{"compound": "cuprite cuprous oxide", "method": "r2SCAN", "theoretical electronic band gap [eV]": 0.8, "experiment": "band gap 2.1 eV (direct)"}
{"compound": "Ga3AlN4", "space_group": "P3m1", "system": "+0.8% uniaxial strain parallel to [0001]", "method": "GW (G0W0@PBEsol)", "theoretical electronic band gap [eV]": 3.5, "experiment": "Al0.25Ga0.75N (alloy, amorphous): optical gap 4.1 eV (film, from transmission cutoff near 300 nm, UV-visible transmission)"}
{"compound": "Mg3NiC4", "space_group": "Immm", "method": "PBEsol", "theoretical electronic band gap [eV]": 0.0}
{"compound": "Al5InN6", "space_group": "P31m", "system": "(0001) plane strained biaxially by +1.5%", "method": "PBEsol+D3(BJ)", "theoretical electronic band gap [eV]": 2.9}
{"compound": "YbNi2SiGe", "space_group": "I4mm", "system": "+4.5% [100]/[001] shear strain", "method": "r2SCAN", "remark": "4f levels left out", "theoretical electronic band gap [eV]": 0.0}
{"compound": "ZnAl2S4", "system": "sheet", "method": "SCAN", "theoretical electronic band gap [eV]": 2.0}
{"compound": "SnSi", "space_group": "Pmma", "method": "PBE", "theoretical electronic band gap [eV]": 0.0}
{"compound": "AgP2 (silver diphosphide)", "space_group": "P2_1/c", "method": "PBEsol", "theoretical electronic band gap [eV]": 0.6}
{"compound": "Fe4CoPt3", "space_group": "I4/mmm", "system": "(001) plane strained biaxially by +2.4%", "method": "r2SCAN", "theoretical electronic band gap [eV]": 0.0}
{"compound": "wurtzite gallium nitride", "method": "AM05", "theoretical electronic band gap [eV]": 1.7, "experiment": "band gap 3.4 eV (bulk)"}
{"compound": "CdHgTe2", "space_group": "P3m1", "system": "+1% biaxial strain in the (0001) plane", "method": "HSE06", "theoretical electronic band gap [eV]": 0.3}
{"compound": "CaFCl", "space_group": "P4/nmm", "method": "HSE06@PBE", "theoretical electronic band gap [eV]": 7.3}
{"compound": "SrTaSbO6", "space_group": "F-43m", "method": "PBEsol", "theoretical electronic band gap [eV]": 2.9}
{"compound": "ScBSb2", "space_group": "Amm2", "method": "PBE", "theoretical electronic band gap [eV]": 0.0}
{"compound": "Pb4GeSeTe4", "space_group": "R3m", "method": "optB88-vdW", "theoretical electronic band gap [eV]": 0.5}
{"compound": "WSeTe", "system": "2D sheet", "method": "PBEsol", "theoretical electronic band gap [eV]": 1.5}